Calculated properties

compound & space group & method & volume [Å^3/atom] \\
\hline
Hf3ZrSe8 & C2/m & PBE+D3(BJ) & 24 \\